DFT-PBEsol run on Pt3Au2 (R-3m), [11-20]–[0001] shear strain: +1.5% finished: lowest optical phonon frequency at Γ (imaginary shown as negative) = 31.83 cm-1